Computed values

Crystal & Symmetry & System & Theory & Remark & Result & experiment \\
\hline
monoclinic BaSr$_3$Pb$_4$ & Cm, no. 8 & - & DFT-r2SCAN & doubtful: it includes the strain energy of another functional's geometry & E$_{form}$ -0.71 eV per atom & - \\
cubic Ba$_2$CaMoO$_6$(110) surface & Fm-3m, no. 225 & t$_{film}$ = 12.0 Å & DFT-PBE & - & ionization potential (IP) 4.93 eV & - \\
orthorhombic LaTiGe$_2$ & Cmcm, no. 63 & - & DFT-PBE & - & average DOS within approximately ±0.2 eV of the Fermi level 0.638 states/eV per atom & - \\
B20 NiSi & P2$_1$3, no. 198 & - & DFT (LDA) & doubtful: it includes the strain energy of another functional's geometry & E$_{form}$ -0.50 eV per atom & NiSi (Pnma): formation enthalpy -85.3 kJ/mol (298 K) \\
trigonal GaAl$_2$N$_3$ & P3m1, no. 156 & neutral vacancy on the N sublattice (site 4 of 6), 48 atoms per supercell, pure elements as reference & DFT-PBE & - & defect formation energy 5.58 eV & - \\
TiTaC2 & P4/mmm & (110) surface, 11.0 Å film & optB88-vdW & doubtful: it includes the strain energy of another functional's geometry & specific surface energy 1.90 J/m2 & - \\
trigonal Bi$_5$SbTe$_6$ & P3m1, no. 156 & - & HSE03 & doubtful: the step to a band edge, which was taken from another method's bands, may not hold here & calculated gap between the highest occupied and lowest unoccupied levels 0.127 eV & - \\
orthorhombic ScInN$_2$ & Pmn2$_1$, no. 31 & N-site C (next to 1 In and 3 Sc), site fraction 1/16 & r2SCAN+D3(BJ)-ATM & - & net μ$_{spin}$ per cell 1 μ_B; largest local spin magnetic moment μ$_{spin}$ 0.511 μ_B & - \\